DFT results

Q: What does MACE-MPA-0 (machine-learned potential) give for SnGeSi₂O₈ [Pmmm] (+1.5% [010] uniaxial strain)?
A: The volume is 10 Å³ per atom.

Q: What does MACE-MPA-0 (machine-learned potential) give for Ba2TiPbO6 [P4/mmm]?
A: The volume is 15 Å³ per atom.